DFT results

| Formula | Space group | System | Functional | Remark | Result |
|---|---|---|---|---|---|
| SrCuYSe₃ | #11 | - | DFT-PBEsol | doubtful | harmonic mean of the directional hole effective masses 0.720 m_0 |
| CaBeSi₂N₄ | #82 | - | DFT-PBEsol | - | harmonic mean of the directional hole effective masses 3.881 m_0; Hill-averaged shear modulus G_H 65.84 GPa; Hill-averaged Young's modulus 173.5 GPa; elastic stiffness coefficient c11 320.0 GPa; elastic stiffness coefficient c12 100.6 GPa |
| Tl₂PbCl₆ | #164 | - | mBEEF | doubtful | harmonic mean of the directional hole effective masses 2.239 m_0 |
| BaCu₂SiSe₂Te₂ | #5 | - | DFT-PBEsol | doubtful | harmonic mean of the directional hole effective masses 1.852 m_0 |
| Mg2Ga3AlO8 | R3m | - | DFT-r2SCAN | - | harmonic mean of the directional hole effective masses 1.480 m_0 |
| ordered Ga₀.₅Al₀.₅N | #156 | under 6 GPa pressure | DFT (LDA) | - | harmonic mean of the directional hole effective masses 0.769 m_0 |
| Na₂LaBiTeS₃ | #6 | - | DFT-HSE06 | - | harmonic mean of the directional hole effective masses 0.696 m_0 |
| NaH₂I | #11 | - | SCAN+rVV10 | doubtful | harmonic mean of the directional hole effective masses 1.271 m_0 |